| Compound | Space group | Case | Method | Result |
|---|---|---|---|---|
| BN | F-43m | interstitial H, charge 0, C3v symmetry | PBEsol at r2SCAN's lattice | H–N bond length at the defect (96-site supercell, single k-point) 1.048 Å; H···N distance from the defect's H to the nearest acceptor it faces (96-site supercell, single k-point) 2.051 Å |
| wurtzite AlN | P6_3mc, No. 186 | H_i–v_Al pair, net charge -1, C1 with pseudo-Cs symmetry | HSE06 at r2SCAN's lattice | H–N bond length at the defect 1.030 Å; H···N distance from the defect H atom to the nearest acceptor it points toward 2.484 Å |